{"compound": "monoclinic ZnGa3Sn", "space_group": "No. 11", "method": "r2SCAN meta-GGA", "states at the Fermi level [per eV per atom]": 0.33}
{"compound": "rhombohedral BaAuGa2", "space_group": "No. 166", "method": "r2SCAN meta-GGA", "reflectance (450 nm) [%]": 37, "reflectance (550 nm) [%]": 47, "reflectance (633 nm) [%]": 50, "reflectance (650 nm) [%]": 50}
{"compound": "CoFeSbO6", "space_group": "P-31c", "method": "r2SCAN+U", "field gradient Vzz (Sb) [×10²¹ V/m²]": 6.09, "field gradient's asymmetry (Sb)": 0.00, "quadrupole coupling size (Sb) [MHz]": 79.9, "highest NQR line (Sb) [MHz]": 24.0, "field gradient Vzz (O) [×10²¹ V/m²]": -11.7, "field gradient's asymmetry (O)": 0.22}
{"compound": "hexagonal NaSiBO4", "space_group": "No. 173", "method": "HSE06 hybrid DFT", "calculated band gap [eV]": 7.5}
{"compound": "trigonal Sc2Ir3Zn", "space_group": "No. 164", "method": "r2SCAN meta-GGA", "volume [Å³ per atom]": 15}
{"compound": "orthorhombic Y2Rh2ZnAl", "space_group": "No. 72", "method": "r2SCAN meta-GGA", "colour CIELAB (L*)": 79, "colour CIELAB (a*)": 4, "colour CIELAB (b*)": 1, "colour CIELAB (C*)": 4}
{"compound": "tetragonal AgCu2GeSe4", "space_group": "No. 121", "method": "r2SCAN meta-GGA", "unscreened plasma energy of free electrons [eV]": 2.56, "least unscreened plasma energy over polarisations [eV]": 2.50, "lowest plasmon [eV]": 16.17, "sunlight absorbed by an opaque piece [%]": 70, "daylight through a 10 nm film [%]": 63, "width of hyperbolic range [eV]": 0.00}
{"compound": "Hf2NiRuSb2", "space_group": "I-42d", "system": "99Ru Mössbauer spectrum", "method": "r2SCAN meta-GGA", "isomer shift against Ru metal (Ru) [mm/s]": -0.30, "quadrupole coupling (Ru) [mm/s]": 0.03, "field gradient Vzz (Ru) [×10²¹ V/m²]": 0.36, "field gradient's asymmetry (Ru)": 0.00}
{"compound": "monoclinic Cm(OH)2F", "space_group": "No. 11", "method": "r2SCAN meta-GGA", "energy above hull [meV/atom]": 0.0, "cohesive energy [eV/atom]": 5.02, "density [g/cm³]": 7.84, "net moment [μB per formula unit]": 0.00, "formation energy with spin-orbit coupling [eV/atom]": -2.498}
{"compound": "K3InPu2S6", "space_group": "C2/m", "method": "r2SCAN+rVV10", "energy above hull [meV/atom]": 34, "cohesive energy [eV/atom]": 4.27, "density [g/cm³]": 4.88, "formation energy with spin-orbit coupling [eV/atom]": -1.655}
{"compound": "monoclinic NaRuH2Cl8", "space_group": "No. 12", "method": "r2SCAN+rVV10", "distance to the next valence band of its spin [eV]": 0.06}
{"compound": "orthorhombic MgAg2Zn10", "space_group": "No. 69", "method": "r2SCAN meta-GGA", "electrons per atom (filled shells, Ag 4d)": 9.8, "band centre from the Fermi level (filled shells, Ag 4d) [eV]": -5.76, "electrons per atom (filled shells, Zn 3d)": 10, "band centre from the Fermi level (filled shells, Zn 3d) [eV]": -7.85}